When CH<sub>2</sub>C(C)O/Ru(0001) is calculated with optB88-vdW//rev-vdW-DF2 (remark: the same calculation in rev-vdW-DF2 missed its lab check), the formation energy w.r.t. CH<sub>4</sub>(g) + H<sub>2</sub>O(g) + H<sub>2</sub>(g) is 3.17 eV. When CHCHCCHCH/δ-Ni<sub>2</sub>Si(100) (Ni-terminated, axes b < a < c) is calculated with optB88-vdW//rev-vdW-DF2 (remark: the same calculation in rev-vdW-DF2 missed its lab check), the formation energy with CH<sub>4</sub>(g) and H<sub>2</sub>(g) as reference states is 5.74 eV. When SiN(CH<sub>3</sub>)<sub>2</sub>/Mo(111) is calculated with r²SCAN+rVV10//rev-vdW-DF2 (remark: the same calculation in rev-vdW-DF2 missed its lab check), the E<sub>f</sub> (vs. CH<sub>4</sub>(g), NH<sub>3</sub>(g), SiH<sub>4</sub>(g), H<sub>2</sub>(g)) is -0.97 eV. When H_O (one H on an O site) in amorphous In-Ga-Zn oxide with In:Ga:Zn = 1:3:2 (mean over 3 sites with 3 Ga around the site, Fermi level at the conduction band minimum, against ½O2 and ½H2) is calculated with DFT-HSE06 (remark: a learned potential made the glass; not checked against measurements), the ΔE<sub>f</sub> (charge +1) is 4.44 eV.